Task: estimate the rev-vdW-DF2 result for CH2C(O)CC(C)O(ads) on Mo(321).
Answer: shortest adsorbate-to-substrate C–Mo bond distance 2.11 Å, shortest adsorbate-to-substrate O–Mo bond distance 2.14 Å, shortest adsorbate-to-substrate H–Mo bond distance 2.07 Å, maximum C–C bond distance in the adsorbate 1.47 Å, maximum C-O bond length within the adsorbate 1.40 Å and maximum C-H bond length within the adsorbate 1.15 Å

Q: What does rev-vdW-DF2 give for CH2 on Mo/N-terminated β-Mo2N(001)?
A: The shortest adsorbate-to-substrate C–Mo bond distance is 2.27 Å, the shortest adsorbate-to-substrate H–Mo bond distance is 1.98 Å and the maximum C-H bond length within the adsorbate is 1.20 Å.